First-principles data

stannite Cu2GeSe4Zn, In(Cu) defect, substituted fraction x = 1/10 by PET-OMAD-S (machine-learned potential) -> substitution energy 0.5 eV
NaLaTl2I6 (sodium lanthanum thallium iodide) [R3, no. 146], Zn(Na) defect, substituted fraction x = 1/4 by DFT (r2SCAN) -> substitution energy 3.1 eV